Simulation summary

orthorhombic F7In2K (Cmmm, no. 65) | r2SCAN | clamped-ion dielectric permittivity ε(∞) 2.20 | lowest optical phonon frequency ω_opt(Γ) 53 cm-1 | frequency of the highest optical mode at the Γ point (LO–TO splitting included) 611 cm-1
RbCaICl2 (Cmcm) | r2SCAN | density ρ 3.16 g/cm^3 | ΔE vs. competing phases 55 meV atom⁻¹ | cohesion energy 3.63 eV atom⁻¹
TaGe2 (P6222) | r²SCAN+rVV10 | density ρ 11.36 g/cm^3 | ΔE vs. competing phases -12 meV atom⁻¹ | cohesion energy 5.73 eV atom⁻¹ | density of states at the Fermi energy 0.39 per eV per atom; vs experiment: density 11.28 g/cm³ (CrSi2 type, pycnometric)
orthorhombic BrNZn2 (Pna21, no. 33) | r2SCAN | magnetization M 0.00 μB/atom
NaBaSb (P63/mmc) | r²SCAN+rVV10 | electron effective mass in the lightest direction 0.291 mₑ | maximum directional electron effective mass 0.512 mₑ | DOS effective mass of electrons mde 0.888 mₑ | vertical energy gap from the conduction band edge to the next band up 1.54 eV | smallest principal effective mass of holes 0.131 mₑ | largest principal effective mass of holes 0.465 mₑ
SmTl (Pm-3m) | PBEsol, fully quasi-harmonic | mean linear thermal expansion coefficient at 300 K (full QHA, PBEsol) 17.1 ×10⁻⁶ K⁻¹
monoclinic Cl3GaTeZn (C2/m, no. 12) | HSE06 | calculated band gap 3.14 eV
tetragonal lead(II) tellurite | r2SCAN | density ρ 7.36 g/cm^3 | ΔE vs. competing phases -10 meV atom⁻¹ | cohesion energy 3.94 eV atom⁻¹; vs experiment: PbTeO3 (cubic): density 7.39 g/cm³ (directly measured density)
tetragonal CaCl4F4Pb3 (P4mm, no. 99) | HSE06 | calculated band gap 4.78 eV
orthorhombic B4Hf3Hg (Pmmm, no. 47) | r2SCAN | cell volume per atom 12.6 Å³/atom
trigonal ClF3Ge2 (P-3m1, no. 164) | r²SCAN+rVV10 | calculated band gap 2.81 eV
rhombohedral BrClHf2 (R3m, no. 160) | PBE | density ρ 7.46 g/cm^3 | ΔE vs. competing phases 4 meV atom⁻¹ | cohesion energy 5.02 eV atom⁻¹ | density of states at the Fermi energy 0.16 per eV per atom
orthorhombic H2Pd2Pt (C2221, no. 20) | PBEsol | density ρ 13.25 g/cm^3 | density of states at the Fermi energy 0.281 per eV per atom
monoclinic NaO6ScTi2 (P21/m, no. 11) | HSE06, of the electrons alone, at long wavelengths | n 2.264 | optical birefringence 0.036
orthorhombic AuNa3Te2 (Ibam, no. 72) | r²SCAN+rVV10 | shear modulus 7.3 GPa | Young's modulus (Y) 19.5 GPa
orthorhombic CaP2Pt (Cmcm, no. 63) | r²SCAN+rVV10 | magnetization M 0.00 μB/atom